Simulation summary

1. heavily doped AlP (F-43m) with 3.12% substitution of Al by Zn ([Zn] = 7.6×10²⁰ cm⁻³), periodic dopants in the neutral charge state, lattice vectors of the r2SCAN-relaxed undoped host, spin-orbit effects omitted: HSE06 on r²SCAN geometries (remark: not checked against measurements) free holes per dopant 1, calculated energy gap of the pure host crystal 2.285 eV
2. Be-doped InAlP<sub>2</sub> (P-4m2, 1.4×10²¹ cm⁻³, 12.5% of Al sites substituted), non-SOC calculation, ordered alloy host at its undoped r2SCAN lattice constants, periodic neutral impurity array: DFT (r2SCAN) (remark: not checked against measurements) free holes per dopant 1
3. heavily doped GaSb (F-43m) with 3.12% substitution of Ga by Zn ([Zn] = 5.5×10²⁰ cm⁻³), periodically repeated neutral impurity, at the pure host's r2SCAN+rVV10 lattice constants, SOC not included: TASK on r²SCAN geometries (remark: not checked against measurements) free holes per dopant 1
4. GaSb (F-43m) with Zn on 1.56% of the Ga sites (2.7×10²⁰ cm⁻³), periodic array of neutral dopants, at the undoped r2SCAN+rVV10 lattice, no spin-orbit coupling: TASK on r²SCAN geometries (remark: not checked against measurements) free holes per dopant 1
5. heavily doped AlSb (F-43m) with 3.12% substitution of Al by Mg ([Mg] = 5.4×10²⁰ cm⁻³), periodically repeated neutral impurity, at the pure host's r2SCAN+rVV10 lattice constants, SOC not included: LAK on r²SCAN geometries (remark: not checked against measurements) free holes per dopant 1